Calculated properties

r2SCAN run on aluminum arsenide, C_As, charge state -1 finished: onsite force constant Φ_ii of the carbon atom along any direction = 14.9 eV/Å²
HSE06 run on wurtzite GaN (P63mc), vacancy of N, charge 0, spin 1/2, about Cs symmetry, nucleus: Ga with 4 N at 1.94 to 1.95 Å, 3.2 Å from the atom with the most spin (remark: the isotropic part lacks core polarization) finished: smallest-magnitude principal value of the ⁶⁹Ga hyperfine tensor = 62.4 MHz, ⁶⁹Ga A-tensor eigenvalue of intermediate magnitude = 62.5 MHz, principal value of A(⁶⁹Ga) with the greatest magnitude = 75.4 MHz
LAK on r2SCAN geometries run on InGaZnO₄ in a low-density amorphous state at 5.24 g/cm³, O atom (bonded to 1 Ga and 2 Zn at 1.90 to 1.96 Å), quenched sample no. 6, free of defects (remark: such values missed their lab check; a learned potential made the glass) finished: oxygen-17 quadrupolar coupling C_Q = -2.69 MHz
LAK with a full core hole on r2SCAN geometries run on amorphous 3:1:1 indium-gallium-zinc oxide, hydroxyl's O at interstitial H (charge +1) (remark: such values missed their lab check; a learned potential made the glass; some sites include a lasting rearrangement of the glass) finished: O K-edge absorption centroid shift relative to the same atom without the defect, averaged over 16 sites = 0.98 eV, shift of the intensity-weighted mean energy of the oxygen K-edge absorption from the same atom's defect-free value, minimum over 16 sites = 0.63 eV, O K-edge absorption centroid shift relative to the same atom without the defect, maximum over 16 sites = 1.30 eV, 1σ dispersion of the change in X-ray absorption centroid position at the oxygen K edge over 16 sites = 0.20 eV
RPBE//rev-vdW-DF2 run on the reaction 1/2 [Ta(CH3O)5]2(g) + 5 Al(C2H5)3(g) → Ta(s) + 5 Al(C2H5)2(CH3O)(g) + 5/2 C2H4(g) + 5/2 C2H6(g) (remark: this method missed its lab check, putting depositions too far uphill) finished: electronic contribution to the reaction energy = -0.44 eV, free energy of reaction, ΔG_r, at 200 °C and a partial pressure of 1 bar for each gas = -3.82 eV, free energy of reaction, ΔG_r, at 300 °C and a partial pressure of 1 bar for each gas = -4.50 eV, free energy of reaction, ΔG_r, at 400 °C and a partial pressure of 1 bar for each gas = -5.15 eV
LC-ωPBE-D3(BJ)/SMD//B3LYP-D4 run on wet-etch step in which HCl in water breaks the Ga-Sb bond of the GaSb cluster model GaCl₂(H₂O)-SbH₂, with 3 extra waters treated explicitly, 1 mol L⁻¹ preassembled etchant, metal first coordinates the incoming group (remark: this method missed its lab check; the metal has fewer neighbors than in many solids, so may react far more easily than its film; the metal may hold too few waters; ωB97M-V's barriers on metals are below measured ones) finished: effective activation Gibbs energy at 25 °C (maximum rise above the lowest preceding minimum, reactants included) = 54.8 kJ/mol, log10 of the Eyring rate constant per bond (s⁻¹) at 25 °C and 1 M preassociated etchant = 3.2
HSE06 run on 3C-silicon carbide (F4̄3m), Pb_Si finished: stable dopant charge state q (the only one) = 0.00 e
PBE0-D3(BJ) run on gaseous Nb(NtBu)Cl3 finished: molecular dipole moment = 2.98 D, ε_HOMO = -8.13 eV, theoretical HOMO–LUMO gap = 5.65 eV, ZPE = 342.8 kJ/mol, S°(298 K) = 472 J/(mol K), harmonic IR peak position of the most intense band = 1312 cm^-1